Q: What does HSE06 hybrid DFT give for a neutral Ge-on-Sn antisite (site 1 of 2) in SnGe5 (P3m1) (48-atom cell, Sn-rich) (remark: doubtful: it includes the strain energy of another functional's geometry)?
A: The formation energy is -0.26 eV.

Q: What does DFT (PBEsol) give for a neutral Zn-on-Mg antisite (site 2 of 3) in Mg3Cd3Zn2O8 (Amm2) (32-atom cell, from the pure elements)?
A: The formation energy is 2.75 eV.

Q: What does MACE-MPA-0 (machine-learned potential) give for the neutral P vacancy (site 1 of 7) in Ta₃W₂Mo₂P₇ (tantalum tungsten molybdenum phosphide) (No. 156) (42-atom cell, from the pure elements)?
A: The formation energy is 2.80 eV.

Q: What does r2SCAN meta-GGA give for a neutral Sn vacancy in YAlSn2 (P4/mmm) (32-atom cell, from the pure elements)?
A: The formation energy is 0.54 eV.

Q: What does DFT-LDA give for the neutral O vacancy in Ba₂ZrRuO₆ (barium zirconium ruthenium oxide) (No. 225) (30-atom cell, from the pure elements) (remark: doubtful: it includes the strain energy of another functional's geometry)?
A: The formation energy is 5.29 eV.

Task: estimate the r2SCAN meta-GGA result for a neutral Pd antisite on the Zn site in Ca₂Pd₃Zn intermetallic (No. 166) (24-atom cell, from the pure elements).
Answer: formation energy 0.01 eV

Q: What does r2SCAN meta-GGA give for the neutral Se vacancy (site 3 of 3) in Cd₅HgSSe₅ (No. 146) (24-atom cell, from the pure elements)?
A: The formation energy is 2.44 eV.

Q: What does HSE06 hybrid DFT give for neutral H in an interstitial position in La₂Y₃LuO₉ (lanthanum yttrium lutetium oxide) (No. 156) (45-atom cell, from the pure elements) (remark: doubtful: it includes the strain energy of another functional's geometry)?
A: The formation energy is 2.28 eV.